Within transition-state theory with Eckart tunneling on r2SCAN-D4//ωB97X-D3(BJ) (ωB97X-V for some structures), the ligand-exchange pathway from WOF4 + Zn(C2H5)2 to WO(C2H5)F3 + Zn(C2H5)F in the gas phase (remark: not checked against measurements) is found to have a log10 of the rate constant in cm³ molecule⁻¹ s⁻¹ (100 °C, high-pressure limit) of -17.6, a log10 of the rate constant in cm³ molecule⁻¹ s⁻¹ (200 °C, high-pressure limit) of -17.2, a log10 of the rate constant in cm³ molecule⁻¹ s⁻¹ (300 °C, high-pressure limit) of -16.9 and a log10 of the rate constant in cm³ molecule⁻¹ s⁻¹ (400 °C, high-pressure limit) of -16.6.

Within PBEsol, a single adsorbed cobalt atom on a pseudomorphic cobalt double layer supported on Cu(100) (remark: not checked against measurements; the added element's arrangement is assumed) is found to have a hopping diffusion barrier in the easiest direction of 0.798 eV and a barrier for exchange with a surface atom of 0.803 eV.

Within r2SCAN, a Ni interstitial (Ni_i) in rutile titania (remark: a lower state may be missing) is found to have a unpaired electrons (charge +4) of 0.0, a unpaired electrons (charge +3) of 1, a unpaired electrons (charge +2) of 2, a unpaired electrons (charge 0) of 0.0, a local moment on the Ni atom (charge +3, in its PAW sphere) of 0.81 μB and a local moment on the Ni atom (charge +2, in its PAW sphere) of 1.54 μB.

Within rev-vdW-DF2, the reaction CHC(C)C* → CCC* + CH* on Ru(10-15) (remark: this method missed its lab check) is found to have an activation barrier from the adsorbed reactant of 0.62 eV.

A Ga atom (bonded to 4 O; 2.88 Å from the defect) at interstitial H (charge -1; as a hydroxyl; nearest metals In at 2.4 Å, In at 2.5 Å, In at 2.6 Å, Ga at 2.9 Å and In at 2.9 Å) in a-In-Ga-O (cation ratio In:Ga = 3:1) was studied in LAK on r2SCAN geometries (remark: such values missed their lab check; a learned potential made the glass; it may ionize in a larger cell; metals trap two of the electrons, and in HSE06 such forms are almost never as stable as charge +1), where its quadrupole coupling C_Q of ⁷¹Ga equals -16.0 MHz.

Within HSE06 ΔSCF on r2SCAN+rVV10 geometries, an O atom (in a molecule with no bond to the surface; bonded to C; one of 2 alike) of intact adsorbed RuCpEt(CO)2 on amorphous SiO2 with 4.1 OH groups/nm² (0.69 nm⁻² coverage) (remark: its lab check passed, but had no case like this; one small patch, and a learned potential made the glass; the surface is metastable, as it has a lower form) is found to have a core-level O 1s binding energy (from the vacuum level of the adsorbate-free surface, calibrated to one measured line) of 538.29 eV and a core-level O 1s binding-energy shift (relative to the substrate's own line) of 0.12 eV.

A Zn atom (neighbours O at 1.90, 1.97 and 2.03 Å; H at 1.71 Å; nearest metal Ga at 2.93 Å; 1.71 Å from the defect) at an O vacancy holding two H (charge 0; as two H on metals; the missing O was bonded to 2 In, 1 Ga and 1 Zn; nearest metals In at 2.1 Å, Zn at 2.2 Å, Ga at 2.3 Å, In at 2.6 Å and Zn at 3.0 Å) in glassy InGaZnO4 was studied in LAK on r2SCAN geometries (remark: such values missed their lab check; a learned potential made the glass), where its quadrupole coupling C_Q of ⁶⁷Zn equals -22.2 MHz and its field-gradient asymmetry η equals 0.47.

A step kink (step edge ∥ [1-11]) on the (110) surface of molybdenum (space group Im-3m) (unreconstructed kinked (17 14 -5) surface with 9.1 Å terraces and a kink every 11.7 Å, mean over Mo sites with CN = 10 (r_cut = 3.25 Å)) was studied in PBEsol, where its outward displacement from the bulk site (normal to the vicinal surface) equals -0.09 Å, its mean change in its bond lengths from the bulk equals -1.5 % and its centre of its occupied d states (relative to the Fermi level) equals -2.36 eV.